With r2SCAN meta-GGA, we obtain for Ni6CuSb (nickel copper antimonide) [P-6m2] a Ni-3d N(EF) per eV per Ni atom of 0.88, a Cu-3d N(EF) per eV per Cu atom of 0.24, a Sb-5s N(EF) per eV per Sb atom of 0.048 and a Sb-5p N(EF) per eV per Sb atom of 0.17.

Calculations on Y4Pd3Ge (yttrium palladium germanide) [Pmm2] with r2SCAN meta-GGA yield an Y-4d N(EF) per eV per Y atom of 0.85, a Pd-4d N(EF) per eV per Pd atom of 0.10, a Ge-4s N(EF) per eV per Ge atom of 0.029 and a Ge-4p N(EF) per eV per Ge atom of 0.46.

With r2SCAN meta-GGA, we obtain for HfMn2Al5 intermetallic [I4/mmm] a Hf-5d N(EF) per eV per Hf atom of 0.43, a Mn-3d N(EF) per eV per Mn atom of 0.67 and an Al-3p N(EF) per eV per Al atom of 0.12.

With r2SCAN meta-GGA, we obtain for Fe3Pd6Au intermetallic [P21/m] a Fe-3d N(EF) per eV per Fe atom of 0.78, a Pd-4d N(EF) per eV per Pd atom of 0.23 and an Au-5d N(EF) per eV per Au atom of 0.099.

Calculations on Sc6RhZn2 intermetallic [Immm] with r2SCAN meta-GGA yield a Sc-3d N(EF) per eV per Sc atom of 0.80, a Rh-4d N(EF) per eV per Rh atom of 0.14 and a Zn-3d N(EF) per eV per Zn atom of 0.014.

With r2SCAN meta-GGA, we obtain for MnFe2Ge3 (manganese iron germanide) [Cmmm] a Mn-3d N(EF) per eV per Mn atom of 0.66, a Fe-3d N(EF) per eV per Fe atom of 0.60, a Ge-4s N(EF) per eV per Ge atom of 0.027 and a Ge-4p N(EF) per eV per Ge atom of 0.18.

With r²SCAN+rVV10, we obtain for Y6Sb2As3Te [C2/m] a Te-5p N(EF) per eV per Te atom of 0.049.

Calculations on Ca3AgGa3 intermetallic [C2/m] with r2SCAN meta-GGA yield a Ca-3d N(EF) per eV per Ca atom of 0.51, an Ag-4d N(EF) per eV per Ag atom of 0.079, a Ga-4s N(EF) per eV per Ga atom of 0.035 and a Ga-4p N(EF) per eV per Ga atom of 0.93.